{"compound": "Ga4SrO7", "space_group": "C2/c, no. 15", "system": "Al_i", "method": "r2SCAN", "remark": "with one Ga atom pushed out of its site, may include the filling of a band", "intercalation voltage for one added Al atom [V]": -0.06}
{"compound": "Ni7CoSi8", "space_group": "P-1, no. 2", "system": "Al_i", "method": "r2SCAN", "remark": "with one Ni atom pushed out of its site, sensitive to the k-mesh", "intercalation voltage for one added Al atom [V]": -0.67}
{"compound": "In6Cd3Mg2", "space_group": "P-1, no. 2", "system": "Al_i", "method": "r2SCAN", "intercalation voltage for one added Al atom [V]": -0.25, "volume occupied by a single inserted Al atom [Å^3]": 34.6, "change in total cell magnetisation on addition of one aluminum atom [μ_B]": 0.00}
{"compound": "MgGa2GeN4", "space_group": "I-42m", "system": "interstitial Al", "method": "r2SCAN", "remark": "with one Ge atom pushed out of its site", "intercalation voltage for one added Al atom [V]": -1.74, "volume occupied by a single inserted Al atom [Å^3]": 22.4}
{"compound": "GaNi15Mn4", "space_group": "P4/mmm, no. 123", "system": "Al_i", "method": "r2SCAN", "intercalation voltage for one added Al atom [V]": -0.69, "volume occupied by a single inserted Al atom [Å^3]": 20.8, "change in total cell magnetisation on addition of one aluminum atom [μ_B]": -0.49}
{"compound": "GaZr4N3", "space_group": "P63/mmc", "system": "interstitial Al", "method": "r2SCAN", "remark": "with one Ga atom pushed out of its site", "intercalation voltage for one added Al atom [V]": -0.07, "volume occupied by a single inserted Al atom [Å^3]": 9.4}
{"compound": "AlIn3N4", "space_group": "Cm, no. 8", "system": "Al_i", "method": "r2SCAN", "remark": "may include the filling of a band", "intercalation voltage for one added Al atom [V]": -0.78}
{"compound": "Sr2Fe2OSe2F2", "space_group": "I4/mmm", "system": "interstitial Al", "method": "r2SCAN", "intercalation voltage for one added Al atom [V]": -0.55, "volume occupied by a single inserted Al atom [Å^3]": 28.7, "change in total cell magnetisation on addition of one aluminum atom [μ_B]": 1}
{"compound": "Lu2Ge2O7", "space_group": "C2/m, no. 12", "system": "Al_i", "method": "r2SCAN", "remark": "with one Ge atom pushed out of its site", "intercalation voltage for one added Al atom [V]": 0.00, "volume occupied by a single inserted Al atom [Å^3]": 7.3}